LiPbSi in P63/mmc
functional: GGA-PBEsol
E_form: 0.09 eV/atom